Computed values

| crystal | functional | remark | out-of-plane electronic dielectric constant of the film |
|---|---|---|---|
| HfO2(010) [Pbca]/Mo(100) | r²SCAN+rVV10 | this method missed its lab check | 4.88 |